Computed values

the transition state of the gas-phase silylation In(CH3)3 + Si2Cl6 → In(SiCl3)(CH3)2 + SiCl3CH3, singlet path, step 2 of 2 by ωB97X-D3(BJ) -> distance between the In and C atoms whose bond is broken in the reaction 2.99 Å, In-C Mayer bond order (bond broken by the reaction) 0.13, internuclear distance R(Si-Si) of the bond that undergoes scission 2.54 Å, Mayer bond order of the silicon–silicon bond that breaks during the reaction 0.67, In–Si separation for the bond created by the reaction 3.24 Å, bond order (Mayer) of the In–Si bond formed on going from reactants to products 0.10
transition state of the gas-phase protolysis InCp + HI → InI + CpH, singlet reaction channel by ωB97X-D3(BJ) -> length of the In-C bond being cleaved 2.84 Å, Mayer bond order of the breaking In–C bond 0.84, length of the H-I bond being cleaved 1.79 Å, Mayer bond order of the breaking H–I bond 0.64, In-I distance (forming bond) 3.27 Å, Mayer's bond order for the nascent indium-iodine bond 0.26